{"compound": "m-HfO2", "system": "S-on-O substitution, 3-coordinate O site, mean O–Hf bond length 2.08 Å, spin-only moments 0 μB (charge +6) and 1 μB (charge +5), charge +6 in a higher-lying local minimum", "method": "HISS", "remark": "it has rearranged away from the named sites; the same atoms are lower as another defect; one charge is never the lowest (negative U); an unsure charge correction; such values missed their lab check", "photon energy of vertical emission on electron capture at charge +6, if radiative [eV]": 2.07}
{"compound": "beta-N4Si3", "system": "Hg-on-Si substitution, spin state with total moment 1 μB for defect charge -3 and 0 μB for defect charge -4", "method": "DD-r2SCAN", "remark": "it has rearranged away from the named sites; one charge is never the lowest (negative U); an unsure charge correction; such values missed their lab check", "photon energy of vertical emission on electron capture at charge -3, if radiative [eV]": 0.40, "vertical defect-to-conduction-band transition energy, initial charge -4 [eV]": 2.45, "vertical emission energy for radiative hole capture at charge state -4 [eV]": 4.51, "vertical absorption energy for exciting a valence band electron to the defect at charge -3 [eV]": 6.55}
{"compound": "alpha-quartz O2Si", "system": "Hf-on-Si substitution complexed with a H interstitial defect, spin state with total moment 0 μB for defect charge +1 and 1 μB for defect charge 0", "method": "r2SCAN", "remark": "one charge is never the lowest (negative U); such energies were too low in their lab check", "photon energy of vertical emission on electron capture at charge +1, if radiative [eV]": 0.34, "vertical defect-to-conduction-band transition energy, initial charge 0 [eV]": 3.83, "vertical emission energy for radiative hole capture at charge state 0 [eV]": 2.78, "vertical absorption energy for exciting a valence band electron to the defect at charge +1 [eV]": 6.27}
{"compound": "4H-SiC", "space_group": "P63mc", "system": "Cu on Si's site, on the hexagonal site of Si, net spin 1 μB at charge -2 and 0 μB at charge -3", "method": "HSE06", "remark": "such energies were too low in their lab check", "photon energy of vertical emission on electron capture at charge -2, if radiative [eV]": 0.12, "vertical defect-to-conduction-band transition energy, initial charge -3 [eV]": 0.64, "vertical emission energy for radiative hole capture at charge state -3 [eV]": 2.50, "vertical absorption energy for exciting a valence band electron to the defect at charge -2 [eV]": 3.02}